Task: estimate the HSE12s result for the (112̄0) Fe₂PtNi surface in #166 (5.2 Å film).
Answer: density of states within about 0.2 eV of the Fermi level 0.292 states/eV per atom, spin polarisation near the Fermi level -25.33 % and largest spin moment on one atom 3.498 μB

Task: estimate the OFR2 result for the (100) surface of La2Cu2O5 in C2/m (18.3 Å film).
Answer: density of states within about 0.2 eV of the Fermi level 0.279 states/eV per atom